DFT results

In8P3Sb5 (Cm), Cm order with 54% unlike pairs
functional: PET-OMat-S (machine-learned potential)
remark: without LO-TO splitting
highest Γ-point phonon frequency: 290 cm-1

tetragonal Cr5V3 (P4/mmm, tetragonal)
functional: SevenNet-0 (machine-learned potential)
remark: without LO-TO splitting
highest Γ-point phonon frequency: 283 cm-1

Mg3CrO6 (R3)
functional: GGA-PBEsol
remark: without LO-TO splitting
highest Γ-point phonon frequency: 749 cm-1

tetragonal Ac2ZnO4 (I4/mmm, tetragonal)
functional: SevenNet-0 (machine-learned potential)
remark: without LO-TO splitting
highest Γ-point phonon frequency: 543 cm-1

orthorhombic W3Zr2Nb3 (Immm, orthorhombic)
functional: PET-MAD-S 1.6 (machine-learned potential)
remark: without LO-TO splitting
highest Γ-point phonon frequency: 226 cm-1

monoclinic InSbS (C2/m, monoclinic)
functional: rev-vdW-DF2
remark: without LO-TO splitting
highest Γ-point phonon frequency: 261 cm-1

monoclinic ordered Ga0.5Al0.5P0.25Sb0.75 (C2, monoclinic)
functional: MACE-MPA-0 (machine-learned potential)
remark: without LO-TO splitting
highest Γ-point phonon frequency: 374 cm-1

C10H6N4O4 (Fmmm), at 0.5 GPa
functional: rVV10
remark: without LO-TO splitting
highest Γ-point phonon frequency: 3132 cm-1